First-principles data

RPBE ΔSCF on r²SCAN+rVV10 geometries gives a surface Pd atom (bonded to 9 Pd, and to N of the adsorbate; 0.1 Å above the adsorbate-free surface's top heavy atom) beside intact adsorbed pyridine on pristine Pd(111) (coverage 0.95 per nm²) (remark: its lab check passed, but had no case like this) an E_B(Pd 3d5/2) (E_F = 0, calibrated to one experimental line) of 335.22 eV and a ΔE_B(Pd 3d5/2) relative to the substrate line of 0.14 eV.